a-InGaZnO₄ at a low density of 4.75 g/cm³, O atom (bonded to 2 In and 2 Ga; 3.91 Å from the defect) at interstitial H (charge -1; as H on metal; nearest metals Ga at 1.6 Å, In at 2.9 Å, Zn at 2.9 Å, In at 3.1 Å and Zn at 3.1 Å)
functional: LAK on r2SCAN geometries
remark: such values missed their lab check; a learned potential made the glass; the structure isn't a minimum in HSE06; usually not the lowest form at this charge; includes a lasting rearrangement of the glass
¹⁷O NMR quadrupolar coupling parameter C_Q: -3.42 MHz